* a-InGaZnO<sub>4</sub> at a low density of 4.75 g/cm³, O atom (bonded to 2 In, 1 Ga and 1 Zn; 2.71 Å from the defect) at an O vacancy holding one H (charge -1; as H on metal; the missing O was bonded to 2 In, 1 Ga and 1 Zn; nearest metals Ga at 1.7 Å, Zn at 2.6 Å, In at 2.6 Å, In at 3.0 Å and Zn at 3.4 Å): LAK on r2SCAN geometries (remark: such values missed their lab check; a learned potential made the glass; it may ionize in a larger cell; metals trap two of the electrons, and in HSE06 such forms are almost never as stable as charge +1; includes a lasting rearrangement of the glass; the sign means little, as η is near 1) quadrupole coupling C_Q of ¹⁷O -2.46 MHz
* amorphous In-Ga oxide (In:Ga = 1:1), O atom (bonded to 1 In and 2 Ga; 3.26 Å from the defect) at interstitial H (charge +1; as a hydroxyl; nearest metals Ga at 2.4 Å, In at 2.6 Å, Ga at 2.9 Å, In at 3.0 Å and In at 3.2 Å): LAK on r2SCAN geometries (remark: such values missed their lab check; a learned potential made the glass) quadrupole coupling C_Q of ¹⁷O 3.53 MHz
* amorphous phase of In-Ga-Zn-O with 5:1:3 cation stoichiometry, O atom (bonded to 3 In at 2.05 to 2.12 Å), defect-free, quenched sample 3: LAK on r2SCAN geometries (remark: such values missed their lab check; a learned potential made the glass) quadrupole coupling C_Q of ¹⁷O 4.18 MHz
* indium gallium oxide (amorphous, 1 In per 2 Ga), O atom (bonded to 2 In and 1 Ga; 2.68 Å from the defect) at an O vacancy holding one H (charge +1; as H on metal; the missing O was bonded to 4 In; nearest metals In at 2.1 Å, In at 2.2 Å, In at 2.3 Å, Ga at 3.3 Å and In at 3.6 Å): LAK on r2SCAN geometries (remark: such values missed their lab check; a learned potential made the glass) quadrupole coupling C_Q of ¹⁷O 3.74 MHz
* amorphous In-Zn oxide (In:Zn = 1:3), O atom (bonded to 2 In and 2 Zn; to 3 In and 2 Zn without the defect; 2.79 Å from the defect) at an O vacancy holding one H (charge -1; as H on metal; the missing O was bonded to 3 In and 1 Zn; nearest metals In at 1.7 Å, Zn at 2.0 Å, Zn at 2.2 Å, Zn at 2.7 Å and Zn at 3.0 Å): HSE06 on r2SCAN geometries (remark: such values missed their lab check; a learned potential made the glass; it may ionize in a larger cell; metals trap two of the electrons, and in HSE06 such forms are almost never as stable as charge +1) quadrupole coupling C_Q of ¹⁷O 3.07 MHz
* amorphous phase of In-Ga-Zn-O with 5:1:6 cation stoichiometry, O atom (bonded to 1 In and 3 Zn at 1.88 to 2.26 Å), defect-free, quenched sample 1: r2SCAN meta-GGA (remark: such values missed their lab check; a learned potential made the glass) quadrupole coupling C_Q of ¹⁷O -2.28 MHz, field-gradient asymmetry η 0.58